Calculated properties

GeSi5N8 (Pm), neutral N interstitial, 42-atom cell, from the pure elements; PBEsol (remark: doubtful: it includes the strain energy of another functional's geometry); formation energy: 4.82 eV
PtNiSi (No. 156), neutral nickel vacancy (13-fold site), 24 atoms per supercell, pure elements as reference; LDA (remark: doubtful: it includes the strain energy of another functional's geometry); formation energy: 1.10 eV
Na2Cu4S3 (No. 12), neutral copper-on-sodium antisite (13-fold site), 36 atoms per supercell, pure elements as reference; PBEsol (remark: doubtful: it relaxed to a cell whose proportions differ from the given one's by over 8%); formation energy: 2.21 eV
HfZrCN (No. 160), neutral hafnium vacancy, 28 atoms per supercell, pure elements as reference; PBEsol; formation energy: 6.06 eV
SrCu2Sb2 (No. 129), neutral copper vacancy (5-fold site), 30 atoms per supercell, pure elements as reference; PBE+D3 (remark: doubtful: it includes the strain energy of another functional's geometry); formation energy: 0.09 eV
C15b MgCu4Sn, neutral copper vacancy, 24 atoms per supercell, pure elements as reference; r2SCAN; formation energy: 1.14 eV
InGaAl2P4 (No. 156), neutral indium-on-phosphorus antisite (next to 3 Ga and 1 In), 32 atoms per supercell, pure elements as reference; PBEsol; formation energy: 2.40 eV
MgCdI4, neutral magnesium-on-cadmium antisite in a sheet, 36 atoms per supercell, pure elements as reference; r2SCAN (remark: doubtful: it includes the strain energy of another functional's geometry); formation energy: -1.55 eV
Li2TaNbO6 (R3), neutral Ta vacancy, 40-atom cell, from the pure elements; PBEsol; formation energy: 18.28 eV
layered hexagonal aluminum nitride, neutral aluminum interstitial, N-rich case, periodic cell with 48 atoms; r2SCAN (remark: doubtful: it includes the strain energy of another functional's geometry); formation energy: 15.30 eV
KPt2S3 (No. 166), neutral platinum interstitial, 24 atoms per supercell, pure elements as reference; revTPSS (remark: doubtful: it includes the strain energy of another functional's geometry); formation energy: 1.47 eV
B1 lead selenide, neutral lead vacancy, Se-rich case, periodic cell with 32 atoms; MACE-MPA-0 (machine-learned potential); formation energy: 0.73 eV